{"formula": "β-Si3N4(0001) surface with 6.0 NH2 and 6.0 NH groups per nm²", "case": "Si atom (in Cl5H5HfN3Si2; bonded to 2 N, 2 Cl and Si) of the adsorbed product of the step Hf-N-H* + Si2Cl6 → Hf-N-Si(SiCl3)Cl2* + HCl (earlier: HfCl4 binds at N-H and loses Cl as HCl, then NH3 replaces the grafted group's Cl with NH2, releasing HCl (three times); SiCl3 = trichlorosilyl), surface coverage 0.67 nm⁻²", "xc": "HSE06 ΔSCF on r2SCAN+rVV10 geometries", "remark": "its lab check passed, but had no case like this; the product may have lower forms", "BE(Si 2p3/2) relative to E_vac of the surface prior to adsorption (single-line experimental calibration) [eV]": 105.01, "Si 2p3/2 core-level shift with respect to the substrate line [eV]": 0.34}